Simulation summary

| Formula | Symmetry | Case | Theory | Remark | Result |
|---|---|---|---|---|---|
| thermal ALD of Cu on Cu(111) from [Cu(Me-amd)]2, then O2, then NH3 | - | doses: 10 Pa for 2 s then 100 Pa for 10 s then 100 Pa for 10 s, with 5 s purges, Me-amd: N,N'-dimethylacetamidinate | a mean-field microkinetic model on rev-vdW-DF2 (worse than guessing on published processes) | this model missed its lab check; the precursor already loosens a ligand as it lands; the model has no sink for the precursor's carbon, so any that stays limits growth; saturation is unsure, as dense layers rebuild the surface; self-limited growth, with solid Cu3N (which is unstable to its elements at 300 °C, and so stands for an impure film) favoured | net Cu growth per cycle (100 °C) 1.6 atoms/nm² |
| solid Ti2(C8H14NO2)2(OiPr)6 (C8H14NO2 has SMILES COCCN=C(C)C=C(C)[O-]) | - | hypothetical molecular crystal built by substitution in the Zr analogue's structure, P1̄, 1 f.u. in the primitive cell | r2SCAN-D4//rev-vdW-DF2 | the same calculation in rev-vdW-DF2 missed its lab check on differences between like compounds; melting and decomposition are ignored; this method overstates metal-organics' vapor pressures, on average over tenfold; a very soft mode may overstate the entropy and pressure | log10 of the vapor pressure in Pa (0 °C) 0.1; log10 of the vapor pressure in Pa (25 °C) 2.0; log10 of the vapor pressure in Pa (50 °C) 3.6; log10 of the vapor pressure in Pa (100 °C) 6.2; sublimation temperature at a vapor pressure of 1 Torr 300 K |
| zinc-blende GaAs | F-43m | Pt on Ga's site, in its lowest form at each charge | HSE06 | the spin is unsure | change in formation energy at a hydrostatic volume change of -1.5% (charge 0) -2 meV; change in formation energy at a hydrostatic volume change of +1.5% (charge 0) 2 meV; change in formation energy at -2% biaxial strain in the (001) plane in the most favourable orientation (charge 0) -10 meV; change in formation energy at +2% biaxial strain in the (001) plane in the most favourable orientation (charge 0) -3 meV; change in formation energy at -1% strain under uniaxial stress along [110] in the most favourable orientation (charge 0) -2 meV; change in formation energy at +1% strain under uniaxial stress along [110] in the most favourable orientation (charge 0) 0 meV |
| baddeleyite (zirconia) | - | scandium-niobium pair (Sc_Zr–Nb_Zr), charge +1, spin 1/2, about C1 symmetry, nucleus: Zr with 7 O at 2.06 to 2.26 Å, 2.26 Å from the atom with the most spin | HSE06 | a lower, rearranged state exists | quadrupole coupling eQVzz/h of ⁹¹Zr -31.8 MHz; field-gradient asymmetry η 0.63; net spin on the atom (in its Voronoi cell) -0.013 electrons; net s spin on the atom (in its PAW sphere) -0.002 electrons; net p spin on the atom (in its PAW sphere) -0.001 electrons; net d spin on the atom (in its PAW sphere) -0.010 electrons |
| amorphous As2Se3 | - | reaction As-As + H2 → As-H + H-As of one molecule with one As-As bond, at one 2.54 Å bond picked for a low transition state, with the attacked As bonded to 2 Se and 1 As, and the leaving As to 2 Se and 1 As at angles of 84° and 99° to the bond | r2SCAN on r2SCAN+rVV10 geometries | barely checked against measurements; a learned potential made the glass; other bonds change too; probably about 0.2 eV too low, to judge by coupled cluster on molecules; the gap nearly closes, so one determinant may be unreliable | transition-state energy (relative to the free gas and the empty glass) 1.94 eV; activation barrier (from the molecule's lowest state beside the bond) 1.88 eV |
| single manganese adatom on the clean (100) surface of silicon with a p(2×2) buckled-dimer reconstruction | - | - | r2SCAN+rVV10 | this method missed its lab check on metal adatoms; the adatom is metastable, as it's lower once it enters or rearranges the surface; functionals disagree on its spin | adsorption energy from the free atom (negative if bound) -3.006 eV |
| hafnon (hafnium silicate) | - | titanium incorporated on the hafnium sublattice, charge -2, spin 1, about Cs symmetry, nucleus: O with 1 Si at 1.60 Å, 1 Hf at 2.12 Å and 1 Ti at 2.12 Å, 2.12 Å from the atom with the most spin | PBEsol on HSE06 geometries | - | isotropic ¹⁷O hyperfine coupling a 6.32 MHz; axial ¹⁷O hyperfine coupling b (A∥ = a + 2b) -0.03 MHz; quadrupole coupling eQVzz/h of ¹⁷O -2.38 MHz; net spin on the atom (in its Voronoi cell) 0.044 electrons |
| amorphous In-Zn oxide (In:Zn = 5:1) | - | In atom (neighbours O at 2.02, 2.12, 2.15, 2.17 and 2.20 Å; nearest metal In at 3.17 Å; 2.36 Å from the defect) at an O vacancy (charge +2; the missing O was bonded to 4 In; nearest metals In at 2.2 Å, In at 2.2 Å, In at 2.4 Å, In at 2.4 Å and In at 3.0 Å) | HSE06 ΔSCF on r2SCAN geometries | not checked against measurements; a learned potential made the glass; without the cell's charged background, about 0.2 eV higher per unit of positive charge | core-level In 3d binding-energy shift (relative to its element's mean in the defect-free film) -0.09 eV |
| rearranged form of amorphous Si3N4 with F and NH | - | one impact of a neutral 5 eV O atom, incident along the normal, on a line that passes 1.77 Å from H 0.7 Å above the top and 1.30 Å from N at the top, slab at 0 K, at the moment of the greatest force on the projectile | r2SCAN molecular dynamics | one trajectory, not a mean; a learned potential made the glass | force on the projectile 19.1 eV/Å; distance from the projectile to the nearest Si atom 1.39 Å; depth of the projectile (below the host's highest atom, negative above it) 0.14 Å |
| aluminum nitride | - | zirconium-yttrium pair (Zr_Al–Y_Al), charge 0, spin 1/2, about Cs symmetry, nucleus: Zr with 5 N at 2.05 to 2.72 Å, part of the defect and with the most spin | HSE06 | - | net spin on the atom (in its Voronoi cell) 0.529 electrons; net s spin on the atom (in its PAW sphere) 0.035 electrons; net p spin on the atom (in its PAW sphere) -0.001 electrons; net d spin on the atom (in its PAW sphere) 0.364 electrons |
| dissociation of adsorbed SiH₃CH₃ into adsorbed SiH₂CH₃ and H on the Cl-covered, Si-terminated NiSi₂(111) surface (9.5 Cl nm⁻²) | - | surface cell area 1.15 nm² | harmonic transition-state theory on RPBE//rev-vdW-DF2 | the surface itself rearranges; the layer rearranges into a higher form than its reference, and a lower one may exist | log10 of the backward rate constant in s⁻¹ (300 °C, per site at unit coverages) 5.4; log10 of the reaction probability per collision from the gas (300 °C, if the layer doesn't block it) -27.9 |
| a shorted capacitor of polar (Pca21) Hf0.5Zr0.5O2 (001) between N-ended TiN(111) electrodes | - | 6 cation planes thick, ordered alloy, rock-salt TiN strained to fit the film, abrupt single-domain model, polarization counted from cubic fluorite, planes counted from the interface that the polarization points away from | r2SCAN+rVV10 | not checked against measurements; an electrode reconstructed | mean cation Bader charge in cation plane 1 2.62 e; mean cation Bader charge in cation plane 2 2.66 e; mean cation Bader charge in cation plane 3 2.67 e; mean cation Bader charge in cation plane 4 2.67 e; mean cation Bader charge in cation plane 5 2.67 e; mean cation Bader charge in cation plane 6 2.59 e |
| amorphous 1:1:4 indium-gallium-zinc oxide | - | O atom (bonded to 1 In, 1 Ga and 2 Zn; 2.79 Å from the defect) at interstitial H (charge +1; as a hydroxyl; nearest metals Zn at 2.4 Å, Zn at 2.4 Å, Zn at 2.4 Å, Zn at 2.6 Å and In at 2.7 Å) | r2SCAN | not checked against measurements; a learned potential made the glass; includes a lasting rearrangement of the glass; without the cell's charged background, about 0.2 eV higher per unit of positive charge; with the core hole its sign may differ | initial-state O 1s binding-energy shift (relative to its element's mean in the defect-free film) 0.40 eV; initial-state O 1s binding-energy shift (relative to the same atom without the defect) -0.03 eV |
| amorphous 2:1:2 indium-gallium-zinc oxide | - | O atom (bonded to 1 Ga and 3 Zn; 3.47 Å from the defect) at an O vacancy holding two H (charge +2; as one H on metal and a hydroxyl; the missing O was bonded to 2 In and 1 Zn; nearest metals In at 1.8 Å, Zn at 2.5 Å, Zn at 2.7 Å, In at 2.8 Å and Zn at 3.2 Å) | r2SCAN | such values missed their lab check; a learned potential made the glass; the structure isn't a minimum in HSE06; includes a lasting rearrangement of the glass | quadrupole coupling C_Q of ¹⁷O 2.49 MHz; field-gradient asymmetry η 0.47 |
| a-InGaZnO₄ model prepared by cooling at 3 K/ps | - | O atom (neighbours Zn at 1.85 Å (which has 4 O), Zn at 1.92 Å (5 O), Zn at 2.07 Å (4 O), In at 2.13 Å (5 O)), sample 6, generated by quenching, no defect introduced, smeared by 1 eV, energy axis anchored to the peak position measured for ZnO | LAK with a full core hole on r2SCAN geometries | not checked against measurements; a learned potential made the glass | peak cross-section of the O K-edge absorption (1st of 3 peaks) 0.78 Mb; peak cross-section of the O K-edge absorption (2nd of 3 peaks) 0.82 Mb; peak cross-section of the O K-edge absorption (3rd of 3 peaks) 0.79 Mb |
| clean Rh(111) surface | - | band of the Rh-O stretch of O bonded to Mo and Rh (2 modes per cell) at the reacting site before the step MoO2Cl* → MoO2* + Cl* (earlier: MoO2Cl2 dissociates at its bond to Cl), cell area 1.0 nm² | rev-vdW-DF2 | such values missed their lab check in r2SCAN+rVV10 | harmonic wavenumber (intensity-weighted mean) 352 cm-1 |
| amorphous indium-zinc oxide (2:1 In:Zn) | - | O atom (neighbours Zn at 1.90 Å (which has 4 O), In at 2.18 Å (5 O), In at 2.22 Å (6 O), In at 2.40 Å (6 O)), quenched, defect-free, sample ID 7 | LAK ΔSCF on r2SCAN geometries | not checked against measurements; a learned potential made the glass | core-level O 1s binding-energy shift (relative to its element's mean in the defect-free film) 0.45 eV |
| Si vacancy with added 4 H near the interface of pseudomorphic Si0.75Ge0.25 on Si(001) | - | 3.4 Å deep in Si₀.₇₅Ge₀.₂₅, measured from interface 1 | r2SCAN | one site in one model; not checked against measurements | binding energy (positive if bound) relative to 4 free H atoms (Fermi level at mid-gap of Si0.75Ge0.25) 11.72 eV; binding energy (positive if bound) relative to 4 free H atoms (Fermi level at the CBM of Si0.75Ge0.25) 11.15 eV |
| amorphous In-Zn oxide (In:Zn = 1:2) | - | O atom (bonded to 2 In and 2 Zn; 3.04 Å from the defect) at an O vacancy with one H 2.9 Å away (charge -1; as H on metal; the missing O was bonded to 1 In and 3 Zn; the metals nearest to the vacant site are Zn at 1.5 Å, Zn at 1.6 Å, Zn at 1.9 Å, In at 2.7 Å and In at 2.9 Å) | r2SCAN | not checked against measurements; a learned potential made the glass; metals trap two of the electrons, and in HSE06 such forms are almost never as stable as charge +1; without the cell's charged background, about 0.2 eV higher per unit of positive charge; with the core hole its sign may differ | initial-state O 1s binding-energy shift (relative to its element's mean in the defect-free film) 0.15 eV; initial-state O 1s binding-energy shift (relative to the same atom without the defect) 0.21 eV |
| HCOOH* dissociation to COOH* + H* on PF₃/Ir(111) with 2.9 PF₃ species/nm² | - | surface cell area 1.03 nm² | harmonic transition-state theory on RPBE//rev-vdW-DF2 | - | log10 of the forward rate constant in s⁻¹ (200 °C) 5.2; log10 of the forward rate constant in s⁻¹ (300 °C) 6.4; log10 of the forward rate constant in s⁻¹ (400 °C) 7.3; log10 of the backward rate constant in s⁻¹ (300 °C, per site at unit coverages) 0.7 |
| polar o-phase HfO₂ (Pca21, No. 29) with S at an anion-site fraction of 1.56% | - | zero stress, Hf₃₂O₆₃S supercell, lowest-energy unconstrained polarization switching path found for 32 formula units | HSE06 on r2SCAN+rVV10 geometries | - | calculated band gap (at the transition state) 5.00 eV |
| Si₂₈B₂₄N₅₄C₈H₁₀ model of amorphous SiBCN with 8 at.% hydrogen | - | one Xe atom, at one cell's bottleneck, in a ring of 5 Si, 4 B, 1 C and 8 N atoms, centred 1.65 Å from the nearest atom of the undisturbed glass, closest contact Xe to H 2.00 Å | transition-state theory on r2SCAN+rVV10 | not checked against measurements; the glass is a bond-switching model; uncertain by an order of magnitude or more; a real film may be far more permeable | log10 of the permeability in mol/(m s Pa) (that cell's, dilute gas, 25 °C) -47.4; log10 of the permeability in mol/(m s Pa) (that cell's, dilute gas, 200 °C) -35.2; log10 of the permeability in mol/(m s Pa) (that cell's, dilute gas, 400 °C) -29.1 |
| otherwise H-covered Ge(111) | - | reaction F* + H* → HF(g) (recombinative desorption) at two neighbouring top atoms (Ge-F and Sn-H), 1.25 nm² cell | r2SCAN+rVV10 | - | F-H distance at the transition state (a bond that the reaction forms) 1.24 Å; Sn-H distance at the transition state (a bond that the reaction breaks) 2.00 Å; Ge-F distance at the transition state (a bond that the reaction breaks) 1.99 Å; lower bound on the transition state's imaginary frequency 1045 cm-1 |
| bilayer of H-WSTe (Te-W-S from the bottom) on H-WSTe (S-W-Te from the bottom) sliding from AbA BcB to AbA CaC stacking | - | stacking order: bottom → top, anions: uppercase | rev-vdW-DF2 | not checked against measurements | lattice constant (fixed at the lone layer's) 3.346 Å; change in the electrostatic potential step (vacuum above minus below) 38.2 mV; switchable 2D polarization (half the magnitude of the change in the vertical dipole per area) 0.169 pC/m; 2D elastic constant C11 of one layer 120.4 N/m; 2D elastic constant C12 of one layer 20.3 N/m |
| low-cristobalite SiO₂(101) (single-silanol coverage: 4.9 nm⁻²) | - | band of the bend of OH bonded to Hf (one mode per cell) at the reacting site after the step Hf-O-H* + Ti(OMe)4 → Hf-O-Ti(OMe)3* + MeOH (earlier: HfCl4 binds at O-H and loses Cl as HCl, then H2O replaces the grafted group's Cl with OH, releasing HCl (three times)), cell area 1.6 nm² | rev-vdW-DF2 | not checked against measurements; the product may have lower forms; less sure, as it couples to atoms that were held | infrared intensity (per cell, field normal to the surface) 67 km/mol |
| cubic molybdenum | Im3̄m, No. 229 | free-standing (111) nanofilm (thickness 1.18 nm), slab of 13 atomic layers, ordered N adlayer (5.8 atoms/nm²) on the top surface, 300 K, transport along [101̄], projected onto atomic spheres | r2SCAN | - | share of the ballistic conductance (on the adsorbed N) 1.3 %; share of the ballistic conductance (layer 1 from the top) 12.0 %; share of the ballistic conductance (layer 2 from the top) 9.4 %; share of the ballistic conductance (layer 3 from the top) 9.0 %; share of the ballistic conductance (layer 4 from the top) 7.5 %; share of the ballistic conductance (layer 5 from the top) 5.4 % |
| reaction Al(C2H5)(dmap)* → Al(dmap)* + C2H5* on Al-terminated NiAl(100) | - | dmap: 1-dimethylamino-2-propoxide | harmonic transition-state theory on r2SCAN+rVV10//rev-vdW-DF2 | the same calculation in rev-vdW-DF2 missed its lab check on barriers; the barrier may be far too high, as the path may not begin at the reactant's lowest pose; no saddle, as the path falls straight to the products | log10 of the forward rate constant in s⁻¹ (200 °C) 9.8; log10 of the forward rate constant in s⁻¹ (300 °C) 10.2; log10 of the forward rate constant in s⁻¹ (400 °C) 10.5; log10 of the backward rate constant in s⁻¹ (300 °C, per site at unit coverages) 6.9 |
| amorphous Ga2O3 | - | O atom (bonded to 4 Ga; 3.47 Å from the defect) at an O vacancy (charge 0; the missing O was bonded to 3 Ga; nearest metals Ga at 1.4 Å, Ga at 1.8 Å, Ga at 2.2 Å, Ga at 2.8 Å and Ga at 3.0 Å) | HSE06 on r2SCAN geometries | such values missed their lab check; a learned potential made the glass | quadrupole coupling C_Q of ¹⁷O 2.46 MHz |
| a parallel bilayer of WSi2N4 sliding from AbBcBbA BcCaCcB to AbBcBbA CaAbAaC stacking | - | at -4% biaxial strain, sites lettered from the bottom, anions in capitals | optB86b-vdW | the same calculation in r2SCAN+rVV10 missed its lab check | width of a shear domain wall (Frenkel-Kontorova model) 8.68 nm |
| CuCl(110) | - | reaction CuBr* → Cu vacancy + CuBr(g) at a top Cu atom (originally bonded to 3 Cl), 1.60 nm² surface cell | rev-vdW-DF2//r2SCAN+rVV10 | not checked against measurements; the whole slab distorted, so it may not be the real surface | desorption energy of the etch product 2.59 eV |
| cubic indium arsenide | F4̄3m, No. 216 | uniaxial strain ⊥ (110), zero transverse strain | RPBE | not checked against measurements | ideal strength in uniaxial strain (first peak of the true stress) 8.40 GPa; engineering tensile strain at the peak stress 24 % |
| amorphous indium-gallium oxide (1:5 In:Ga) | - | Ga atom (bonded to 4 O at 1.82 to 1.89 Å) (the 5th highest in coupling of 5 such), quenched, defect-free, sample ID 6 | HSE06 on r2SCAN geometries | such values missed their lab check; a learned potential made the glass | quadrupole coupling C_Q of ⁷¹Ga -18.4 MHz |